Si<sub>24.8</sub>Al<sub>6.4</sub>B<sub>6</sub>Sr<sub>5.6</sub>O<sub>24</sub>N<sub>33.2</sub> glass
functional: r²SCAN with HSE06's shift
remark: a learned potential made the glass
calculated optical gap E<sub>opt</sub> from Tauc extrapolation: 4.85 eV
index of refraction at 633 nm: 1.822

amorphous Si79Al11B10 oxide
functional: r²SCAN with HSE06's shift
remark: a learned potential made the glass
calculated optical gap E<sub>opt</sub> from Tauc extrapolation: 7.52 eV
index of refraction at 633 nm: 1.471

Al-Si-P-O glass (cation ratio Al:Si:P = 51:37:12)
functional: r²SCAN with HSE06's shift
remark: a learned potential made the glass
calculated optical gap E<sub>opt</sub> from Tauc extrapolation: 6.25 eV
index of refraction at 633 nm: 1.562

Al-Y-Ta-O glass (cation ratio Al:Y:Ta = 57:33:10)
functional: r²SCAN with HSE06's shift
remark: a learned potential made the glass
calculated optical gap E<sub>opt</sub> from Tauc extrapolation: 5.28 eV
index of refraction at 633 nm: 1.837

Si-Y-O glass (cation ratio Si:Y = 68:32)
functional: r²SCAN with HSE06's shift
remark: a learned potential made the glass
calculated optical gap E<sub>opt</sub> from Tauc extrapolation: 6.55 eV
index of refraction at 633 nm: 1.659

Si-Mg-O glass (cation ratio Si:Mg = 54:46)
functional: r²SCAN with HSE06's shift
remark: a learned potential made the glass
calculated optical gap E<sub>opt</sub> from Tauc extrapolation: 5.90 eV
index of refraction at 633 nm: 1.573

silicon-tellurium glass (46 at.% Si and 54 at.% Te)
functional: r²SCAN with HSE06's shift
remark: a learned potential made the glass; this method failed a lab check: Tauc gap, between like materials
calculated optical gap E<sub>opt</sub> from Tauc extrapolation: 1.17 eV

amorphous Ta78Ti13Zr9 oxide
functional: r²SCAN with HSE06's shift
remark: a learned potential made the glass
calculated optical gap E<sub>opt</sub> from Tauc extrapolation: 4.51 eV
index of refraction at 633 nm: 2.144

Si<sub>25.6</sub>Al<sub>15</sub>O<sub>30.9</sub>N<sub>28.5</sub> glass
functional: r²SCAN with HSE06's shift
remark: a learned potential made the glass
calculated optical gap E<sub>opt</sub> from Tauc extrapolation: 5.19 eV
index of refraction at 633 nm: 1.816

Zr<sub>18.8</sub>Si<sub>18</sub>O<sub>42.3</sub>N<sub>20.9</sub> glass
functional: r²SCAN with HSE06's shift
remark: a learned potential made the glass
calculated optical gap E<sub>opt</sub> from Tauc extrapolation: 3.78 eV
index of refraction at 633 nm: 2.106

amorphous Zr56La44 oxide
functional: r²SCAN with HSE06's shift
remark: a learned potential made the glass
calculated optical gap E<sub>opt</sub> from Tauc extrapolation: 5.29 eV
index of refraction at 633 nm: 2.129

germanium-arsenic-selenium glass (16 at.% Ge, 26 at.% As and 58 at.% Se)
functional: r²SCAN with HSE06's shift
remark: a learned potential made the glass; this method failed a lab check: Tauc gap, between like materials
calculated optical gap E<sub>opt</sub> from Tauc extrapolation: 1.65 eV

Hf<sub>20.7</sub>Sr<sub>15.5</sub>Y<sub>3.6</sub>O<sub>56</sub>N<sub>4.2</sub> glass
functional: r²SCAN with HSE06's shift
remark: a learned potential made the glass
calculated optical gap E<sub>opt</sub> from Tauc extrapolation: 4.49 eV
index of refraction at 633 nm: 1.983

Si-Ca-Ge-O glass (cation ratio Si:Ca:Ge = 50:25:25)
functional: r²SCAN with HSE06's shift
remark: a learned potential made the glass
calculated optical gap E<sub>opt</sub> from Tauc extrapolation: 5.55 eV
index of refraction at 633 nm: 1.613

amorphous Hf64Ta36 oxide
functional: r²SCAN with HSE06's shift
remark: a learned potential made the glass
calculated optical gap E<sub>opt</sub> from Tauc extrapolation: 4.73 eV
index of refraction at 633 nm: 2.134

amorphous Si38Y34Al28 oxide
functional: r²SCAN with HSE06's shift
remark: a learned potential made the glass
calculated optical gap E<sub>opt</sub> from Tauc extrapolation: 6.44 eV
index of refraction at 633 nm: 1.717

La-doped ZrO<sub>2</sub> glass (12 cation % La)
functional: r²SCAN with HSE06's shift
remark: a learned potential made the glass
calculated optical gap E<sub>opt</sub> from Tauc extrapolation: 5.15 eV
index of refraction at 633 nm: 2.167

Si-Al-Ca-O glass (cation ratio Si:Al:Ca = 58:33:9)
functional: r²SCAN with HSE06's shift
remark: a learned potential made the glass
calculated optical gap E<sub>opt</sub> from Tauc extrapolation: 6.59 eV
index of refraction at 633 nm: 1.543

Si-doped Al<sub>2</sub>O<sub>3</sub> glass (23 cation % Si)
functional: r²SCAN with HSE06's shift
remark: a learned potential made the glass
calculated optical gap E<sub>opt</sub> from Tauc extrapolation: 5.90 eV
index of refraction at 633 nm: 1.630

gallium-antimony-tellurium-selenium glass (28 at.% Ga, 27 at.% Sb, 39 at.% Te and 6 at.% Se)
functional: r²SCAN with HSE06's shift
remark: a learned potential made the glass; this method failed a lab check: Tauc gap, between like materials
calculated optical gap E<sub>opt</sub> from Tauc extrapolation: 0.630 eV

amorphous Al63La37 oxynitride with 17% N
functional: r²SCAN with HSE06's shift
remark: a learned potential made the glass
calculated optical gap E<sub>opt</sub> from Tauc extrapolation: 4.28 eV
index of refraction at 633 nm: 1.935

germanium-arsenic-selenium-sulfur glass (13 at.% Ge, 27 at.% As, 52 at.% Se and 8 at.% S)
functional: r²SCAN with HSE06's shift
remark: a learned potential made the glass; this method failed a lab check: Tauc gap, between like materials
calculated optical gap E<sub>opt</sub> from Tauc extrapolation: 1.66 eV

Si-B-Al-O glass (cation ratio Si:B:Al = 68:24:8)
functional: r²SCAN with HSE06's shift
remark: a learned potential made the glass
calculated optical gap E<sub>opt</sub> from Tauc extrapolation: 7.63 eV
index of refraction at 633 nm: 1.474

Al-Hf-Si-O glass (cation ratio Al:Hf:Si = 34:33:33)
functional: r²SCAN with HSE06's shift
remark: a learned potential made the glass
calculated optical gap E<sub>opt</sub> from Tauc extrapolation: 5.91 eV
index of refraction at 633 nm: 1.774

amorphous Si54Li30Al16 oxide
functional: r²SCAN with HSE06's shift
remark: a learned potential made the glass
calculated optical gap E<sub>opt</sub> from Tauc extrapolation: 6.83 eV
index of refraction at 633 nm: 1.521

Ta-Sr-Zr-Si-O glass (cation ratio Ta:Sr:Zr:Si = 59:18:18:5)
functional: r²SCAN with HSE06's shift
remark: a learned potential made the glass
calculated optical gap E<sub>opt</sub> from Tauc extrapolation: 4.87 eV
index of refraction at 633 nm: 2.012

amorphous Sb22Ge10Se68
functional: r²SCAN with HSE06's shift
remark: a learned potential made the glass; this method failed a lab check: Tauc gap, between like materials
calculated optical gap E<sub>opt</sub> from Tauc extrapolation: 1.46 eV

Zr-Al-La-Nb-O glass (cation ratio Zr:Al:La:Nb = 41:28:20:11)
functional: r²SCAN with HSE06's shift
remark: a learned potential made the glass
calculated optical gap E<sub>opt</sub> from Tauc extrapolation: 4.68 eV
index of refraction at 633 nm: 2.041

In-Sn-W-O glass (cation ratio In:Sn:W = 56:24:20)
functional: r²SCAN with HSE06's shift
remark: a learned potential made the glass
calculated optical gap E<sub>opt</sub> from Tauc extrapolation: 3.36 eV
index of refraction at 633 nm: 2.111

Al-Zr-Ti-O glass (cation ratio Al:Zr:Ti = 75:20:5)
functional: r²SCAN with HSE06's shift
remark: a learned potential made the glass
calculated optical gap E<sub>opt</sub> from Tauc extrapolation: 4.68 eV
index of refraction at 633 nm: 1.827

Al-Zr-La-O glass (cation ratio Al:Zr:La = 60:29:11)
functional: r²SCAN with HSE06's shift
remark: a learned potential made the glass
calculated optical gap E<sub>opt</sub> from Tauc extrapolation: 5.52 eV
index of refraction at 633 nm: 1.899

amorphous As27Ge13Se52Te8
functional: r²SCAN with HSE06's shift
remark: a learned potential made the glass; this method failed a lab check: Tauc gap, between like materials
calculated optical gap E<sub>opt</sub> from Tauc extrapolation: 1.47 eV